First-principles data

| formula | symmetry | case | method | remark | result |
|---|---|---|---|---|---|
| wolframite InTaO4 | P2/c | Ge_Ta, 1 in 4 | PBEsol+SOC | - | net spin moment of the cell 0.999 μB; largest spin moment on one atom 0.261 μB; largest orbital moment on one atom, in size 0.001 μB |
| Al2BP2As | P3m1 | V_As^0, 54-atom cell | MGGAC | - | net spin moment of the cell 1 μB; largest spin moment on one atom 0.194 μB |
| chalcopyrite AgGaS2 | - | Te_Ag, 25% Te | SOGGA11 | doubtful: the moment doesn't fit the electron count, so bands are partly filled on this k-mesh | net spin moment of the cell 0.613 μB; largest spin moment on one atom 0.176 μB |
| LaBiO2Te | I4mm | V_La^0, 25-atom cell | r2SCAN+rVV10 | - | net spin moment of the cell 1 μB |
| ScAlO3 perovskite | Pnma | Ta_Al, 12.5% Ta | DFT (PBEsol) | - | net spin moment of the cell 2 μB; largest spin moment on one atom 0.558 μB |
| BaSc2ZrO6 | Pmn21 | La_Ba, 1 in 4 | DFT (PBEsol) | - | net spin moment of the cell 1 μB; largest spin moment on one atom 0.075 μB |
| Ba3Sn2O7 | P2/m | K substituting for Ba (8-fold site), 1 in 6 | r2SCAN meta-GGA | - | net spin moment of the cell 1 μB; largest spin moment on one atom 0.279 μB |
| KIBr2 | R-3m | Te_Br, 1 in 14 | PBEsol+SOC | - | net spin moment of the cell 0.998 μB; largest spin moment on one atom 0.319 μB; largest orbital moment on one atom, in size 0.264 μB |
| RbKCa2Sb2 | P4mm | Sr_Rb, 1 in 4 | BLYP | doubtful | net spin moment of the cell 0.169 μB; largest spin moment on one atom 0.011 μB |
| Al6C3N2 | R-3m | Sn substituting for Al (next to 1 C and 3 N), 1 in 24 | optPBE-vdW | doubtful | net spin moment of the cell 0.157 μB; largest spin moment on one atom 0.005 μB |
| HgTe | F-43m | Ni substituting for Hg, 1 in 16 | r2SCAN meta-GGA | - | net spin moment of the cell 1.961 μB; largest spin moment on one atom 1.057 μB |
| pyrochlore Gd2Sn2O7 | - | Si_O (next to 4 Gd), 1 in 28 | SCAN+rVV10 | - | net spin moment of the cell 58 μB; largest spin moment on one atom 6.899 μB |
| ZrVSe4 | P2/m | As_Se (next to 1 V and 2 Zr), 6.25% As | HSE06+D3(BJ) | - | net spin moment of the cell 4.192 μB; largest spin moment on one atom 1.730 μB |
| cassiterite (SnO2) | - | Ag_Sn, 1 in 8 | DFT (PBEsol) | doubtful | net spin moment of the cell 0.500 μB; largest spin moment on one atom 0.170 μB |
| Cu2ZnGeS3Te | Cm | Mn_Cu, 1 in 8 | r2SCAN+rVV10 | doubtful: the moment doesn't fit the electron count, so bands are partly filled on this k-mesh | net spin moment of the cell 4.469 μB; largest spin moment on one atom 4.176 μB |
| NaScPb2O6 | R3 | In substituting for Pb (site 1 of 2), 1 in 6 | r2SCAN meta-GGA | - | net spin moment of the cell 1 μB; largest spin moment on one atom 0.305 μB |
| SnGeSi10 | Pmm2 | In_Sn, 1 in 4 | r2SCAN meta-GGA | doubtful | net spin moment of the cell 0.259 μB; largest spin moment on one atom 0.028 μB |
| LaNiBi | F-43m | V_Bi^0, 24-atom cell | DFT-LDA | doubtful | net spin moment of the cell 0.362 μB; largest spin moment on one atom 0.041 μB |
| Rb2KTlBr4 | P2/m | V_Rb^0 (site 2 of 2), 32-atom cell | TASK | - | net spin moment of the cell 1 μB; largest spin moment on one atom 0.057 μB |
| chalcopyrite AgInTe2 | - | Bi_Te, 1 in 16 | HISS | - | net spin moment of the cell 1 μB; largest spin moment on one atom 0.331 μB |
| Sc3InAl4N8 | Pm | O_N (site 3 of 8), 4.17% O | r2SCAN+D3(BJ)-ATM | - | net spin moment of the cell 1 μB; largest spin moment on one atom 0.110 μB |
| InGaAl3N5 | Cm | V_Al^0 (site 2 of 3), 30-atom cell | r2SCAN+rVV10 | - | net spin moment of the cell 3 μB; largest spin moment on one atom 0.580 μB |
| Mo3S2SeTe3 | Cm | Fe_Mo (next to 1 S, 2 Se and 3 Te), 1 in 15 | r2SCAN+rVV10 | - | net spin moment of the cell 2 μB; largest spin moment on one atom 2.341 μB |
| Ag2TeS3 | Cc | Mn_Ag (site 1 of 2), 1 in 12 | DFT (PBEsol) | doubtful: it relaxed to a cell whose proportions differ from the given one's by over 8% | net spin moment of the cell 4 μB; largest spin moment on one atom 3.771 μB |
| Na2HgSe2 | I4/mmm | V_Hg^0, 25-atom cell | TM | - | net spin moment of the cell 2 μB; largest spin moment on one atom 0.360 μB |
| quartz (SiO2) | P3221 | Sb_Si, 11.1% Sb | mBJ | - | net spin moment of the cell 1 μB; largest spin moment on one atom 0.253 μB |
| BPSe4 | P222 | As substituting for Se (site 1 of 2), 1 in 32 | r2SCAN+D3(BJ)-ATM | - | net spin moment of the cell 1 μB; largest spin moment on one atom 0.166 μB |
| Sn2Nb2O7 | C2/m | Ga_Sn, 12.5% Ga | DFT (PBEsol) | doubtful: it relaxed to a cell whose proportions differ from the given one's by over 8% | net spin moment of the cell 1 μB; largest spin moment on one atom 0.176 μB |
| Na4Ag2PSb | Amm2 | Ge_Sb, 1 in 4 | DFT (PBEsol) | doubtful: the moment doesn't fit the electron count, so bands are partly filled on this k-mesh | net spin moment of the cell 0.723 μB; largest spin moment on one atom 0.149 μB |
| WGa4 | Im-3m | W_Ga^0, 25-atom cell | DFT (PBEsol) | doubtful: the moment doesn't fit the electron count, so bands are partly filled on this k-mesh | net spin moment of the cell 2.832 μB; largest spin moment on one atom 1.334 μB |
| MgZn5S5Se | Pm | Au_Zn (site 3 of 5), 1 in 20 | r2SCAN meta-GGA | - | net spin moment of the cell 1 μB; largest spin moment on one atom 0.252 μB |
| In3GaSb4 | P-4m2 | Ge_Ga, 1 in 4 | HISS | doubtful | net spin moment of the cell 0.500 μB; largest spin moment on one atom 0.071 μB |